First-principles data

Q: What does PBEsol+SOC give for Hg3AsClI2 (Pm)?
A: The elastic Debye temperature is 100.1 K.